Calculated properties

SrGa4O7 [C2/c], Ga 2p core level, reference: gallium, in space group 64 by r2SCAN → core-level binding energy referenced to the VBM 1115.50 eV, chemical shift of the core level -0.90 eV, ΔBE (initial-state contribution) -3.27 eV, core-level shift due to final-state effects 2.37 eV
chalcopyrite CuGaSe2, Se 3d5/2 photoelectron line by HSE06 → core-level binding energy referenced to the VBM 53.45 eV
PtSSn [Pca21, #29], Pt 4f7/2 photoelectron line by HSE06 → core-level binding energy referenced to the VBM 70.73 eV
La2NiO4 [I4/mmm], O 1s core level by r²SCAN+U → core-level binding energy referenced to the VBM 528.72 eV
tetragonal perovskite O3SnSr, Sr 3d5/2 photoelectron line by HSE06 → core-level binding energy referenced to the VBM 129.54 eV
CaV2O4 [P21/c], Ca 2p core level, reference: calcium, in space group 225 by r2SCAN → core-level binding energy referenced to the VBM 345.79 eV, chemical shift of the core level -0.41 eV, ΔBE (initial-state contribution) -2.34 eV, core-level shift due to final-state effects 1.93 eV
CdTe4Zn3 [P-43m, #215], Te 3d5/2 photoelectron line by HSE06 → core-level binding energy referenced to the VBM 569.05 eV
chalcopyrite AgAlSe2, Al 2p photoelectron line, reference: aluminium, in space group 225 by r2SCAN → core-level binding energy referenced to the VBM 73.44 eV, chemical shift of the core level 0.74 eV, ΔBE (initial-state contribution) -0.16 eV, core-level shift due to final-state effects 0.89 eV
CaAl2Si2-type As2BaMg2, Ba 3d5/2 photoelectron line by HSE06 → core-level binding energy referenced to the VBM 775.28 eV
O4VY [I41/amd, #141], Y 3d5/2 photoelectron line by HSE06 → core-level binding energy referenced to the VBM 153.27 eV
CuFNbO3 [P-1, #2], F 1s photoelectron line by HSE06 → core-level binding energy referenced to the VBM 680.57 eV
AgAlO6Si2 [C2/c, #15], Si 2p3/2 photoelectron line by HSE06 → core-level binding energy referenced to the VBM 99.96 eV
Al5C3N [P63mc, #186], C 1s photoelectron line, reference: graphite, in space group 194 by r2SCAN → core-level binding energy referenced to the VBM 281.58 eV, chemical shift of the core level -2.82 eV, ΔBE (initial-state contribution) -2.47 eV, core-level shift due to final-state effects -0.35 eV
As2CaMg2 [P-3m1, #164], As 3d5/2 photoelectron line by HSE06 → core-level binding energy referenced to the VBM 39.31 eV
orthorhombic CdP2, P 2p photoelectron line, reference: CoP, in space group 62 by r2SCAN → core-level binding energy referenced to the VBM 128.47 eV, chemical shift of the core level -1.03 eV, ΔBE (initial-state contribution) -1.52 eV, core-level shift due to final-state effects 0.49 eV
TiSn3O8 [Immm], O 1s core level by HSE06 → core-level binding energy referenced to the VBM 526.85 eV
chalcopyrite As2GeMg, Ge 3d photoelectron line, reference: germanium, in space group 227 by r2SCAN → core-level binding energy referenced to the VBM 29.56 eV, chemical shift of the core level 0.20 eV, ΔBE (initial-state contribution) 0.09 eV, core-level shift due to final-state effects 0.12 eV
Ba7SrTi8O24 [I4mm], Sr 3d5/2 core level by HSE06 → core-level binding energy referenced to the VBM 129.90 eV
K2CoF4 [C2/m], K 2p core level, reference: potassium, in space group 229 by r2SCAN → core-level binding energy referenced to the VBM 293.39 eV, chemical shift of the core level -1.21 eV, ΔBE (initial-state contribution) -3.21 eV, core-level shift due to final-state effects 2.00 eV
CsAg5Te3 [P42/mnm], Ag 3d core level, reference: silver, in space group 225 by r2SCAN → core-level binding energy referenced to the VBM 368.52 eV, chemical shift of the core level 0.22 eV, ΔBE (initial-state contribution) -0.38 eV, core-level shift due to final-state effects 0.61 eV
litharge (OPb), O 1s photoelectron line by HSE06 → core-level binding energy referenced to the VBM 527.32 eV
pyrochlore Lu2O7Sn2, Sn 3d photoelectron line, reference: white tin, in space group 141 by r2SCAN → core-level binding energy referenced to the VBM 484.12 eV, chemical shift of the core level -0.78 eV, ΔBE (initial-state contribution) -2.61 eV, core-level shift due to final-state effects 1.83 eV
c-BN, B 1s photoelectron line by HSE06 → core-level binding energy referenced to the VBM 188.14 eV
AlO3Sm [Pnma, #62], O 1s photoelectron line, reference: IrO2, in space group 136 by r2SCAN → core-level binding energy referenced to the VBM 528.06 eV, chemical shift of the core level -1.94 eV, ΔBE (initial-state contribution) -3.96 eV, core-level shift due to final-state effects 2.02 eV
α-Fe2O3 [R-3c], Fe 2p3/2 core level by HSE06 → core-level binding energy referenced to the VBM 707.11 eV
AgSbO3 [Fd-3m], Ag 3d5/2 core level by HSE06 → core-level binding energy referenced to the VBM 363.90 eV
SrAl4O7 [C2/c], Sr 3d5/2 core level by HSE06 → core-level binding energy referenced to the VBM 129.89 eV
LiO3Ta [Pnma, #62], O 1s photoelectron line by HSE06 → core-level binding energy referenced to the VBM 526.84 eV
Bi2Ga4O9 [Pbam], Ga 2p core level, reference: gallium, in space group 64 by r2SCAN → core-level binding energy referenced to the VBM 1115.08 eV, chemical shift of the core level -1.32 eV, ΔBE (initial-state contribution) -3.41 eV, core-level shift due to final-state effects 2.09 eV
WMo3S8 [P-6m2], W 4f7/2 core level by HSE06 → core-level binding energy referenced to the VBM 31.91 eV
AgPS3 [C2/m, #12], Ag 3d photoelectron line, reference: silver, in space group 225 by r2SCAN → core-level binding energy referenced to the VBM 367.32 eV, chemical shift of the core level -0.98 eV, ΔBE (initial-state contribution) -2.06 eV, core-level shift due to final-state effects 1.09 eV
Ga2GeO5 [Pnnm, #58], O 1s photoelectron line by HSE06 → core-level binding energy referenced to the VBM 527.29 eV